With LAK, we obtain for hexagonal CoSe in P63/mmc, #194 a near-Fermi-level density of states (DOS, window half-width ≈ 0.2 eV) of 0.627 states/eV per atom and an avg. Fermi velocity v_F of 3.313 10⁵ m/s. Calculations on a two-dimensional structure of Al2Te3 with PBEsol yield a near-Fermi-level density of states (DOS, window half-width ≈ 0.2 eV) of 0.259 states/eV per atom. Calculations on cubic Li3Ag in Fm-3m, #225 (biaxially strained by +0.8% in the (001) plane) with r2SCAN yield a near-Fermi-level density of states (DOS, window half-width ≈ 0.2 eV) of 0.342 states/eV per atom, an avg. Fermi velocity v_F of 8.294 10⁵ m/s, a strain energy of 0.096 meV atom⁻¹ and a half-trace of the in-plane stress tensor (compression negative) of 0.103 GPa. Calculations on Ga-II in I-43d, #220 (biaxially strained by -0.5% in the (111) plane) with PBE yield a near-Fermi-level density of states (DOS, window half-width ≈ 0.2 eV) of 0.428 states/eV per atom, a strain energy of 0.013 meV atom⁻¹ and a half-trace of the in-plane stress tensor (compression negative) of -0.139 GPa. Calculations on Ag3Sb in P-6m2 (+1% biaxial strain in the (0001) plane) with LAK (remark: doubtful) yield a near-Fermi-level density of states (DOS, window half-width ≈ 0.2 eV) of 0.320 states/eV per atom and an avg. Fermi velocity v_F of 10.42 10⁵ m/s. Calculations on hexagonal PtMoTe4 in P-6m2, #187 with r2SCAN yield a near-Fermi-level density of states (DOS, window half-width ≈ 0.2 eV) of 0.407 states/eV per atom. With PBE, we obtain for Pt2GeSi in Pmma (-1.5% biaxial strain in the (001) plane) a near-Fermi-level density of states (DOS, window half-width ≈ 0.2 eV) of 0.175 states/eV per atom, a strain energy of 5.069 meV atom⁻¹ and a half-trace of the in-plane stress tensor (compression negative) of -3.628 GPa. Calculations on cubic GaSe in Fm-3m, #225 with LDA yield a near-Fermi-level density of states (DOS, window half-width ≈ 0.2 eV) of 0.383 states/eV per atom. Calculations on Ru3Mo in Pmmm with r2SCAN yield a near-Fermi-level density of states (DOS, window half-width ≈ 0.2 eV) of 0.913 states/eV per atom. With PBEsol, we obtain for Ca3Pb in Pm-3m (+2% biaxial strain in the (110) plane) (remark: doubtful: the average over energy may be far from the value at the Fermi level itself, and can even change the other way) a near-Fermi-level density of states (DOS, window half-width ≈ 0.2 eV) of 0.738 states/eV per atom and an avg. Fermi velocity v_F of 1.688 10⁵ m/s. With LDA, we obtain for tetragonal TiWCr2C2 in P4mm, #99 (+1.5% strain along the [110] axis, no transverse cell relaxation) a near-Fermi-level density of states (DOS, window half-width ≈ 0.2 eV) of 0.613 states/eV per atom. Calculations on orthorhombic Pd in Cmcm, #63 with r2SCAN yield a near-Fermi-level density of states (DOS, window half-width ≈ 0.2 eV) of 1.513 states/eV per atom, an avg. Fermi velocity v_F of 3.427 10⁵ m/s and a relative energy E_rel (reference: I4/mmm structure) of 105.1 meV atom⁻¹. With r2SCAN, we obtain for tetragonal Ba2TiTaO6 in P4/mmm, #123 a near-Fermi-level density of states (DOS, window half-width ≈ 0.2 eV) of 0.218 states/eV per atom. Calculations on cubic Li2InPb in Fm-3m, #225 with PBE+SOC yield a near-Fermi-level density of states (DOS, window half-width ≈ 0.2 eV) of 0.353 states/eV per atom. Calculations on orthorhombic Ni3Au3Sn2 in Amm2, #38 with PBEsol yield a near-Fermi-level density of states (DOS, window half-width ≈ 0.2 eV) of 0.602 states/eV per atom. Calculations on rhombohedral ordered GaP0.5Sb0.5 in R3m, #160 ((0001) biaxial strain, ε_∥ = +1%, ε_⊥ = 0) with PBE yield a near-Fermi-level density of states (DOS, window half-width ≈ 0.2 eV) of 0.053 states/eV per atom, a strain energy of 1.875 meV atom⁻¹ and a half-trace of the in-plane stress tensor (compression negative) of 1.306 GPa.